r2SCAN+rVV10 predicts that CsCdSnCl5 (space group C2/c) has a closest Cd–Cl contact distance of 2.47 Å, a closest Sn–Cl contact distance of 2.72 Å and a closest Cs–Cl contact distance of 3.37 Å.

r2SCAN+rVV10 gives C7H4ONBr (space group P21) a m*_h (33° off [101]) of 8.9 m0 and a m*_h (11° off [10−1]) of 16 m0.

r2SCAN gives Ag5AuGa2 (space group #71) a lightness (L*) of 88, a CIE 1976 a* coordinate of 1, a CIELAB b* of 3 and a chroma C* of 3.

r2SCAN gives Y4TeSeS2 (space group #10) an ω_p of 2.74 eV, a v_F,rms of 4.88 ×10⁵ m/s, a ρλ of 34.2 ×10⁻¹⁶ Ω m², a plasma frequency along the direction where it is lowest of 1.59 eV, a largest intraband plasma frequency of 3.22 eV and a resistivity scaling figure of merit ρλ for the best axis of 25.7 ×10⁻¹⁶ Ω m².